formula	space group	system	theory	remark	result
tetragonal BiSeO	I4/mmm	-	DFT-PBEsol	without LO-TO splitting	highest Γ-point phonon frequency 389 cm⁻¹
Ir4Ni	R-3m	-1% biaxial strain in the (0001) plane	DFT-r2SCAN	-	lowest zone-center optical phonon frequency (negative if imaginary) 68.96 cm⁻¹
In2BNP2	Cm	-	DFT-r2SCAN	doubtful: the gap is so narrow that the bands may be crossed or inverted	calculated min. direct gap 0.216 eV
InGeSb2	R-3m	on the lattice of InSnSb2	PET-OMat-S (machine-learned potential)	-	lowest zone-center optical phonon frequency (negative if imaginary) 46.48 cm⁻¹
Cs2Cd3Zr2S8	P-1	-	DFT-PBEsol	-	transverse sound velocity v_t of the polycrystalline aggregate 1.393 km s⁻¹; θ_D from elastic constants 152.0 K
ScMnFeCo3	R3m	-	DFT (LDA)	doubtful: it includes the strain energy of another functional's geometry	formation energy referenced to the F-43m phases of ScMnFe4 and ScMnCo4 -11.21 meV per atom
orthorhombic WPt	Pmma	-	PET-OMAD-S (machine-learned potential)	-	cell volume per atom 15 Å3/atom
orthorhombic V2Rh3	Immm	12 GPa	r²SCAN-L	-	density of states N(E) averaged over approximately E_F ± 0.2 eV 1.028 states/eV per atom